Simulation summary

Task: estimate the HISS result for a near-interface As dangling bond in Al2O3/In0.5Ga0.5As(110) with two As-Ga back bonds and one As-In back bond (d = 1.0 Å from interface 2 into In0.5Ga0.5As, lower In0.5Ga0.5As(110)/Al2O3 interface) (remark: one site in one model; the same calculation in HSE06 failed its lab check on Si and SiC).
Answer: energy of the 0/-1 transition level relative to the valence-band edge of In0.5Ga0.5As 0.01 eV